TiWFe₄Al₂(112) (I4₁/amd, tetragonal), nonmagnetic calculation
functional: r2SCAN meta-GGA
remark: may be polar
surface energy: 3.70 J/m^2

KVO₃ (potassium metavanadate) (P4mm, tetragonal), (100) slab
functional: r2SCAN+rVV10
surface energy: 0.55 J/m^2

half-Heusler TiRhSn(311)
functional: r2SCAN meta-GGA
surface energy: 1.33 J/m^2

PbHf₇Zr₈O₃₂(111) (I4̄2m, tetragonal)
functional: r2SCAN meta-GGA
surface energy: 1.30 J/m^2

Pt₃Te₈(101̄1) (R3̄, rhombohedral)
functional: r2SCAN meta-GGA
surface energy: 0.29 J/m^2

PbCd9Be10Te20 (I-4), (310) surface
functional: r2SCAN+rVV10
surface energy: 0.42 J/m^2

MgZn₄S₅(112̄0) (P3m1, trigonal)
functional: r2SCAN meta-GGA
surface energy: 0.51 J/m^2

Y2Hf2N3F2 (R-3m), (0001) surface
functional: r2SCAN meta-GGA
surface energy: 0.08 J/m^2

ω-FeCu₂Al₇(103), nonmagnetic calculation
functional: r2SCAN meta-GGA
surface energy: 1.60 J/m^2

CdCN₂ (cadmium cyanamide) (I4̄2d, tetragonal), (310) slab
functional: r2SCAN meta-GGA
surface energy: 0.52 J/m^2

LiNiSn (Pmmn), (001) surface, no spin
functional: r2SCAN meta-GGA
surface energy: 0.72 J/m^2

BaGeP₂(110) (I4̄2d, tetragonal)
functional: r2SCAN+rVV10
surface energy: 0.63 J/m^2

Zr₂Fe₃Ni(0001) (P6₃/mmc, hexagonal)
functional: r2SCAN meta-GGA
surface energy: 2.38 J/m^2

TlFe(CO₃)(SeO₃) (R3, rhombohedral), (21̄1̄6) slab
functional: r2SCAN+U+rVV10
surface energy: 0.53 J/m^2

CuAl₃PN₅(110) (P4̄2₁m, tetragonal)
functional: r2SCAN meta-GGA
surface energy: 2.35 J/m^2

YCu₁₆Zn₇AlSi₇Te₃₂(001) (Cm, monoclinic)
functional: r2SCAN meta-GGA
remark: may be polar
surface energy: 0.40 J/m^2

Ag₂₃PbCdO₄(PO₄)₇(101̄) (P1, triclinic)
functional: r2SCAN meta-GGA
surface energy: 0.49 J/m^2

Nb₆O₁₃(001) (C2/m, monoclinic)
functional: r2SCAN meta-GGA
surface energy: 0.75 J/m^2

Zn₂InAlAs₂S₂(100) (P2₁, monoclinic)
functional: r2SCAN meta-GGA
surface energy: 0.44 J/m^2

Pt2Se3 (R-3m), (0001) surface
functional: r2SCAN+rVV10
surface energy: 0.22 J/m^2

TaS₂ (tantalum disulfide) (P6₃mc, hexagonal), (0001) slab
functional: r2SCAN+rVV10
surface energy: 0.19 J/m^2

Sc₄P₃(111) (I4̄3d, cubic)
functional: r2SCAN meta-GGA
surface energy: 1.43 J/m^2

PrNi₄Ru(041) (Cmmm, orthorhombic)
functional: r2SCAN meta-GGA
surface energy: 1.98 J/m^2

ScInAl₂O₆(121) (P2₁/m, monoclinic)
functional: r2SCAN meta-GGA
surface energy: 1.58 J/m^2

AgHgTeI(211) (Pmma, orthorhombic)
functional: r2SCAN+rVV10
remark: perhaps lowered by a distortion
surface energy: 0.29 J/m^2

TiAl₂(401̄) (C2/m, monoclinic)
functional: GGA-PBEsol
surface energy: 1.66 J/m^2

beta-molybdenum digermanide(001)
functional: r2SCAN meta-GGA
surface energy: 1.55 J/m^2

CaAg₅Al₇(010) (Imm2, orthorhombic)
functional: r2SCAN meta-GGA
surface energy: 1.02 J/m^2

Li6Cu4Zn4BeSi5S20 (I-4), (101) surface
functional: r2SCAN meta-GGA
surface energy: 0.71 J/m^2

MoBe₂(111) (Fd3̄m, cubic)
functional: GGA-PBEsol
surface energy: 3.12 J/m^2

gamma-molybdenum monocarbide(202̄1)
functional: r2SCAN meta-GGA
surface energy: 3.42 J/m^2

Pb5Ir3O14 (R-3m), (11-20) surface
functional: r2SCAN meta-GGA
surface energy: 0.94 J/m^2